DFT results

[r2SCAN+rVV10] HCl-adsorbed InP(110) (surface density 8.2 HCl nm⁻², no preadsorbed species), 1.47 nm² cell (remark: a rebuilt layer, which a real surface needn't reach): mean Bader charge before the modification (lifted surface P bonded to 2 H of the added atoms) = -0.82 e, mean Bader charge after the modification (lifted surface P bonded to 2 H of the added atoms) = 0.78 e, mean length of the intact back bonds to In before the modification (lifted surface P bonded to 2 H of the added atoms) = 2.509 Å, mean length of the intact back bonds to In after the modification (lifted surface P bonded to 2 H of the added atoms) = 2.559 Å
[r2SCAN+rVV10//rev-vdW-DF2] the reaction CH3C(O)CC(CH)O* → CH2C(O)CC(CH)O* + H* on Ir(211) (remark: not checked against measurements): reaction energy (each species adsorbed separately) = -0.49 eV
[r2SCAN+rVV10] wurtzite GaN co-doped with Zn (4.17% of cation sites) and Nb (2.08% of cation sites), stress-free, one quasi-random Ga45Zn2NbN48 cell, single domain: clamped-ion piezoelectric constant e33 = -0.89 C/m², internal-strain part of the piezoelectric constant e33 = 1.72 C/m², clamped-ion elastic constant C33 = 456 GPa
[LAK on r2SCAN geometries] amorphous In-Ga oxide (In:Ga = 1:1), O atom (bonded to 1 In and 3 Ga at 1.88 to 2.33 Å), defect-free, quenched sample 4 (remark: such values missed their lab check; a learned potential made the glass; the sign means little, as η is near 1): quadrupole coupling C_Q of ¹⁷O = -3.13 MHz
[scalar-relativistic r2SCAN] isolated neutral Sc–Ir diatomic system, lowest electronic state found, positive if the Ir end is positive: dipole moment (0.7 Å apart) = -3.12 D, dipole moment (0.8 Å apart) = -2.39 D, dipole moment (0.9 Å apart) = -2.80 D, dipole moment (1 Å apart) = -3.60 D, dipole moment (1.1 Å apart) = -4.35 D, dipole moment (1.2 Å apart) = -4.81 D
[HSE06 ΔSCF on r2SCAN+rVV10 geometries] hydroxylated (-111) surface of monoclinic HfO2 with 2.3 terminal and 2.3 bridging OH groups per nm², Cl atom (in ClMoO2; bonded to Mo) of the adsorbed product of the step O-H* + MoO2Cl2 → O-MoO2Cl* + HCl, coverage 0.76 per nm² (remark: its lab check passed, but had no case like this; the product may have lower forms): core-level Cl 2p3/2 binding energy (from the vacuum level of the adsorbate-free surface, calibrated to one measured line) = 204.49 eV
[scalar-relativistic CCSD(T)] isolated neutral S–Xe diatomic system, lowest electronic state found, head-on collision, by centre-of-mass energy (remark: not checked against measurements): distance of closest approach (at 1000 eV) = 0.587 Å
[rev-vdW-DF2] Al(CH3)3 adsorbed on Al/Co-terminated CoAl(110) precovered with 14.3 Al per nm², 0.91 nm² cell (remark: an adsorbed state may be short-lived; it may split as it lands): work function change on adsorption = -0.45 eV, highest harmonic wavenumber of the adsorbate = 3015 cm-1